magnesium on the indium site with added hydrogen near the interface of a-Al2O3 on a-In3GaZn2O8, within non-crystalline In3GaZn2O8, 2.4 Å from interface no. 1 / r²SCAN (remark: one site in one model; includes a wider rearrangement of the stack; not checked against measurements) / E_bind (> 0 if bound) relative to interstitial H 5.3 Å into amorphous In3GaZn2O8, E_F at VBM (a-In3GaZn2O8) -0.29 eV